Computed values

With r2SCAN, we obtain for Cu$_{3}$GaCr$_{8}$Se$_{16}$ (space group R3m, #160) a bulk modulus B$_{0}$ of 80 GPa.
Calculations on CuIn$_{4}$SbS$_{8}$ (space group R3m, #160) with r2SCAN yield a bulk modulus B$_{0}$ of 71 GPa.
With r2SCAN+rVV10, we obtain for HoBi (space group Fm$\bar{3}$m, #225) a bulk modulus B$_{0}$ of 63 GPa.
Calculations on La$_{2}$AuGe (space group P2$_{1}$/m, #11) with r2SCAN yield a bulk modulus B$_{0}$ of 64 GPa.
With r2SCAN, we obtain for ZrNb4Mo (space group C2/m) a bulk modulus B$_{0}$ of 165 GPa.
With r2SCAN, we obtain for SrY$_{2}$RhO$_{6}$ (space group P2$_{1}$/c, #14) a bulk modulus B$_{0}$ of 121 GPa.
Calculations on FeAlO(PO$_{4}$) (space group P2$_{1}$/c, #14) with r2SCAN+U yield a bulk modulus B$_{0}$ of 91 GPa.
Calculations on Ba$_{2}$SmInSe$_{5}$ (space group Cmc2$_{1}$, #36) with r2SCAN+rVV10 yield a bulk modulus B$_{0}$ of 40 GPa.
With r2SCAN+rVV10, we obtain for RhGeS3 (space group P21/m) a bulk modulus B$_{0}$ of 50 GPa.
Calculations on Mg$_{5}$In$_{3}$ (space group Cmmm, #65) with r2SCAN yield a bulk modulus B$_{0}$ of 46 GPa.
Calculations on Ni$_{9}$Ga$_{2}$Ge (space group P4/mmm, #123) with r2SCAN yield a bulk modulus B$_{0}$ of 207 GPa.
With r2SCAN+rVV10, we obtain for Cd3Se2S (space group Cc) a bulk modulus B$_{0}$ of 57 GPa.